First-principles data

| crystal | space group | case | method | remark | result |
|---|---|---|---|---|---|
| wurtzite ZnO | P63mc | Rh on Zn's site, charge +2, spin 1/2, about Cs symmetry, nucleus: Zn with 4 O at 1.94 to 2.00 Å, 3.4 Å from the atom with the most spin, mean of 2 alike | r2SCAN on HSE06 geometries | - | C$_{Q}$(⁶⁷Zn) 17.9 MHz; Voronoi spin population of the atom 0.013 electrons |
| InGaZnO$_{4}$ in a low-density amorphous state at 5.53 g/cm³ | - | O atom (neighbours Ga at 1.85 Å (which has 5 O), In at 2.10 Å (4 O), In at 2.11 Å (5 O); 2.75 Å from the defect) at an O vacancy holding one H (charge 0; as H on metal; the missing O was bonded to 2 In and 1 Ga; nearest metals In at 1.7 Å, In at 2.1 Å, Ga at 2.9 Å, Zn at 3.0 Å and Ga at 3.1 Å) | LAK on r2SCAN geometries | a learned potential made the glass; it may ionize in a larger cell; this form is never the stable one in HSE06 | s-projected atomic spin population (PAW sphere) 0.006 electrons; p-orbital spin population in the atom's PAW sphere 0.057 electrons |
| single Nb atom on freestanding 1H-MoSe$_{2}$ monolayer with one Se vacancy in the top Se layer | - | as adsorbed, incident from above, supercell with 80 atoms in the sheet | HSE06+rVV10 on r2SCAN+rVV10 geometries | - | HOMO energy referenced to vacuum at the atom-bearing face -4.94 eV; lowest unoccupied eigenvalue aligned to the electrostatic vacuum potential on the atom's side -3.72 eV |
| amorphous Ga-Zn oxide (Ga:Zn = 1:5) | - | O atom (bonded to 4 Zn; 2.21 Å from the defect) at interstitial H (charge +1; as a hydroxyl; nearest metals Zn at 2.4 Å, Zn at 2.4 Å, Zn at 2.5 Å, Zn at 2.6 Å and Zn at 2.8 Å) | r2SCAN | not checked against measurements; a learned potential made the glass; includes a lasting rearrangement of the glass; without the cell's charged background, about 0.2 eV higher per unit of positive charge; with the core hole its sign may differ | initial-state O 1s core-level shift (CLS) from the mean O binding energy in the defect-free film -0.03 eV; initial-state ΔBE(O 1s) vs. the same atom without the defect 0.13 eV |